{"formula": "wurtzite gallium mononitride", "case": "gallium–nitrogen divacancy (VGa–VN), net spin 1 μB at charge -1 and 0 μB at charge -2", "xc": "r2SCAN + one-dimensional multiphonon theory with HSE06 coupling", "remark": "from an extrapolated curve; other routes probably dominate; such values missed their lab check badly, and real capture can be far faster", "hole capture cross-section σp at 300 K via direct multiphonon emission, defect charge q = -2 before capture [cm²]": 3.2e-19}